Simulation summary

| compound | case | functional | remark | ΔBE(Y 3d5/2) vs. the substrate peak [eV] |
|---|---|---|---|---|
| fluorinated bixbyite Y2O3(111) at a coverage of 9.3 F atoms nm⁻² | surface Y atom (bonded to 4 O and 3 F; 1.3 Å below the surface's top heavy atom; one of 8 alike) | HSE06 ΔSCF on r2SCAN+rVV10 geometries | its lab check passed, but had no case like this; one of several forms of this termination; less sure for a transition metal in a compound | 1.22 |